Calculated properties

V4NbC4 (#87) / PET-OMAD-S (machine-learned potential) / Hill-averaged shear modulus GH 158.1 GPa / Hill-averaged Young's modulus 391.9 GPa / C11 489.8 GPa / C12 120.4 GPa / C13 118.2 GPa / C33 565.3 GPa
Ga2B2As3Sb (R3m) / DFT-PBEsol / Hill-averaged shear modulus GH 58.51 GPa / Hill-averaged Young's modulus 143.4 GPa / C11 166.6 GPa / C12 45.78 GPa / C13 38.65 GPa / C33 206.2 GPa
CrAlH6 (#148) / DFT-PBEsol / Hill-averaged shear modulus GH 33.05 GPa / Hill-averaged Young's modulus 76.09 GPa / C11 70.23 GPa / C12 2.10 GPa / C13 24.58 GPa / C33 99.73 GPa
SrV2PdS8 (#147) / DFT-PBEsol / Hill-averaged shear modulus GH 19.69 GPa / Hill-averaged Young's modulus 51.20 GPa / C11 65.24 GPa / C12 30.05 GPa / C13 32.04 GPa
Cd3In2O6 (#160) / DFT-PBEsol / Hill-averaged shear modulus GH 24.83 GPa / Hill-averaged Young's modulus 69.91 GPa / C11 166.7 GPa / C12 125.0 GPa / C13 92.83 GPa / C33 182.6 GPa
Ti3GeN2 (#194) / PET-MAD-S 1.6 (machine-learned potential) / Hill-averaged shear modulus GH 111.3 GPa / Hill-averaged Young's modulus 278.3 GPa / C11 305.6 GPa / C12 104.8 GPa / C13 131.3 GPa / C33 328.4 GPa
CsKScBiSe4 (#10) / PET-OMAD-S (machine-learned potential) / Hill-averaged shear modulus GH 21.85 GPa / Hill-averaged Young's modulus 55.00 GPa / VRH Poisson's ratio 0.259 / longitudinal sound velocity vl (polycrystalline) 3.561 km s⁻¹ / transverse acoustic velocity vT in polycrystalline form 2.032 km s⁻¹ / θD from the mean sound velocity 218.6 K
In2AlAs2Sb (Imm2) / PET-OMat-S (machine-learned potential) / Hill-averaged shear modulus GH 25.90 GPa / Hill-averaged Young's modulus 65.97 GPa / VRH Poisson's ratio 0.273 / empirically estimated Vickers hardness 3.911 GPa / longitudinal sound velocity vl (polycrystalline) 4.106 km s⁻¹ / transverse acoustic velocity vT in polycrystalline form 2.294 km s⁻¹